1. Ru(CH3CH)Cp(CO)2 adsorbed on Ru(10-11): rev-vdW-DF2 (remark: some starts fell apart, so it may be short-lived) net Bader charge on the adsorbate -0.94 e, work function change on adsorption (one adsorbate per 1.59 nm²) -0.40 eV, highest harmonic wavenumber of the adsorbate 3105 cm-1
2. CH2CHCCH2 adsorbed on the Rh(111) surface: rev-vdW-DF2 net Bader charge on the adsorbate -0.28 e, work function change on adsorption (one adsorbate per 1.01 nm²) -0.58 eV, highest harmonic wavenumber of the adsorbate 3022 cm-1
3. surface-bound Mo((CH3)3CN) on molybdenum (110): rev-vdW-DF2 (remark: a bond is so stretched that an adsorbate may be little more than its pieces; a ligand is bound by another atom than usual) net Bader charge on the adsorbate -0.95 e, work function change on adsorption (one adsorbate per 1.12 nm²) -0.91 eV, highest harmonic wavenumber of the adsorbate 2999 cm-1
4. atomic O adsorbed on Ir(111) precovered with 5.0 O per nm², 1.61 nm² cell: rev-vdW-DF2 net Bader charge on the adsorbate -0.75 e, work function change on adsorption 0.03 eV, highest harmonic wavenumber of the adsorbate 497 cm-1
5. ZrCp(NMe2)3 adsorbed on hydroxylated monoclinic HfO2(-111), with 2.3 terminal OH and 2.3 bridging OH per nm², coverage 0.76 per nm², intact: r2SCAN+rVV10 net Bader charge on the adsorbate 0.11 e, vacuum level shift on adsorption -1.02 eV
6. pyrrole adsorbed on bare Cu(111), coverage 1.14 per nm², intact: r2SCAN+rVV10 net Bader charge on the adsorbate 0.11 e, work function change on adsorption -1.08 eV
7. 1-dimethylamino-2-propanol adsorbed on α-cristobalite SiO2(101) with 4.9 single silanols per nm², coverage 0.61 per nm², intact: r2SCAN+rVV10 net Bader charge on the adsorbate 0.13 e, vacuum level shift on adsorption -0.68 eV
8. Mo(CO)6 adsorbed on Si(100)-(2×1), with one OH and one H on each dimer, and every OH on the same side of the row, coverage 0.85 per nm², intact: r2SCAN+rVV10 net Bader charge on the adsorbate -0.04 e, vacuum level shift on adsorption 0.03 eV